DFT results

Formula; System; Theory; Remark; Result
reaction Me-amd* → CH3NC(CH2)NCH3* + H* on Ru(10-11); Me-amd: N,N'-dimethylacetamidinate; optB88-vdW//rev-vdW-DF2; not checked against measurements; reaction energy (each species adsorbed separately) -0.06 eV
bond scission of adsorbed CH3C(O)2CHC(CH2)O that gives CH3C(O)2CC(CH2)O* and H* on molybdenum (111); -; optB88-vdW//rev-vdW-DF2; not checked against measurements; reaction energy (each species adsorbed separately) 0.02 eV
amorphous SiO2 with 4.1 OH per nm²; "reaction O-H* + Ru(EtCp)2 → O-Ru(EtCp)* + EtCpH (Ru(EtCp)2 = bis(ethylcyclopentadienyl)ruthenium) at a full inhibitor layer of pivalic acid (bound by tBuCOOH + OH* → C5H9O2* + H2O; 2.8 per nm²), less one molecule per cell,, 1.45 nm² cell"; r²SCAN+rVV10; "not checked against measurements; one patch of a glass that a learned potential made; the slab has a lower form"; reaction energy (from the separated reactants to the adsorbed products) 0.49 eV
reaction AlH(dmap)* → Al(dmap)* + H* on Cu(111); dmap: 1-dimethylamino-2-propoxide; RPBE//rev-vdW-DF2; this method puts whole depositions too far uphill; reaction energy (each species adsorbed separately) -0.20 eV